Simulation summary

amorphous SiO₂ with 4.1 OH per 100 Å² of surface, reaction O-H* + Mo(NtBu)2(NMe2)2 → O-Mo(NtBu)2(NMe2)* + HNMe2 (Mo(NtBu)2(NMe2)2 = bis(tert-butylimido)bis(dimethylamido)molybdenum) at a full inhibitor layer of (dimethylamino)trimethylsilane (bound by SiMe3(NMe2) + H* → SiC3H9* + C2H7N; 2.8 per nm²), 10 Pa gas pressure, 1.45 nm² cell | transition-state theory on HSE06-D3(BJ)//r2SCAN+rVV10 (remark: not checked against measurements; one patch of a glass that a learned potential made; the slab has a lower form; with estimated vibrations) | log10 of the net rate per site in s⁻¹ at 150 °C, for this reaction in the absence of competing ones: -28.0 | log10 of the net rate per site in s⁻¹ at 250 °C, for this reaction in the absence of competing ones: -24.2 | log10 of the net rate per site in s⁻¹ at 350 °C, for this reaction in the absence of competing ones: -21.6